DFT results

CoPt5(10-10) slab in P-62m, hexagonal, 4.1 Å film; r²SCAN; surface energy: 2.06 J/m²
CaCl2-type platinum dioxide(110) slab, 15.9 Å film; BLYP (remark: doubtful: it includes the strain energy of another functional's geometry); surface energy: 0.97 J/m²
Mn2GeO4 (manganese orthogermanate), (010) film, about 14 Å thick, with Co for the outermost Mn; PBEsol+DMFT; largest lasting moment of a d shell in the paramagnet: 4.829 μB; largest instantaneous moment of a d shell: 4.846 μB
Ir5Pd(10-10) slab in P-3m1, trigonal, 9.4 Å film; GGA-PBEsol; density of states within about 0.2 eV of the Fermi level: 1.182 states/eV per atom
GaAl6N7 in Imm2, orthorhombic; MACE-MPA-0 (machine-learned potential); bulk modulus: 196 GPa
In3AlPAs3 in Pmm2, orthorhombic, Ga_Al defect, 1 in 4; PBEsol+D3(BJ) (remark: doubtful: it includes the strain energy of another functional's geometry); substitution energy: 0.32 eV
Ga4PAs2Sb in Amm2, orthorhombic, C_P defect, 1 in 4; GGA-PBEsol; theoretical gap between filled and empty levels: 0.000 eV
RhPtAl2 in P4/mmm, tetragonal; GGA-PBEsol; bulk modulus: 210 GPa